{"formula": "YWN₃", "sg": "Ama2, #40", "case": "(010) surface plane, 21.7 Å thin film", "xc": "vdW-DF-C09", "remark": "doubtful: it includes the strain energy of another functional's geometry", "surface energy γ [J m-2]": 1.3}
{"formula": "silicon monotelluride", "sg": "C2, #5", "case": "sheet, 1-layer", "xc": "r2SCAN+rVV10", "calculated direct band gap [eV]": 0.924}